{"formula": "Hf2ZrSiO8", "sg": "Pmmm", "xc": "DFT-r2SCAN", "ΔHf [eV atom⁻¹]": -3.32}
{"formula": "AgLiF2", "sg": "I-42d", "xc": "DFT-PBE", "ΔHf [eV atom⁻¹]": -1.94}
{"formula": "Hg3CdS2Te2", "sg": "Cmm2", "xc": "MACE-MPA-0 (machine-learned potential)", "ΔHf [eV atom⁻¹]": -0.24}
{"formula": "ordered Ta0.5Nb0.5P2", "sg": "Cm", "xc": "PET-OMat-S (machine-learned potential)", "ΔHf [eV atom⁻¹]": -0.63}
{"formula": "ordered Pt2Si0.75Ge0.25", "sg": "I4/mmm", "xc": "PET-OMat-S (machine-learned potential)", "ΔHf [eV atom⁻¹]": -0.63}
{"formula": "Ga4AlIn3P8", "sg": "Pm", "xc": "DFT-PBEsol", "ΔHf [eV atom⁻¹]": -0.33}
{"formula": "Sn6CuAu5", "sg": "P-3m1", "xc": "DFT-PBEsol", "ΔHf [eV atom⁻¹]": -0.21}
{"formula": "GaAl2InO6", "sg": "R3", "xc": "DFT-PBE", "remark": "doubtful: it includes the strain energy of another functional's geometry", "ΔHf [eV atom⁻¹]": -2.25}
{"formula": "ordered Zr0.5Ti0.5Si", "sg": "Pmn21", "xc": "DFT-PBEsol", "remark": "doubtful: it includes the strain energy of another functional's geometry", "ΔHf [eV atom⁻¹]": -0.93}
{"formula": "Sb4Se3Te3", "sg": "C2/m", "xc": "r2SCAN+D3(BJ)", "ΔHf [eV atom⁻¹]": -0.20}
{"formula": "NbYBa2O6", "sg": "Fm-3m", "xc": "r2SCAN+rVV10", "ΔHf [eV atom⁻¹]": -3.47}
{"formula": "Ca5BaLiNaN2", "sg": "Amm2", "xc": "DFT-r2SCAN", "remark": "doubtful: it includes the strain energy of another functional's geometry", "ΔHf [eV atom⁻¹]": -0.46}